First-principles data

| compound | space group | method | remark | energy of formation [eV per atom] |
|---|---|---|---|---|
| YMgPd6 | P4/mmm | LDA | - | -0.67 |
| YAuTe2 | R-3m | r²SCAN | - | -0.98 |
| Ca2SbI | R-3m | revTPSS | - | -1.36 |
| CoMn2Ni | P4/mmm | RPA@PBEsol | not the ground state; doubtful: it includes the strain energy of another functional's geometry | 0.10 |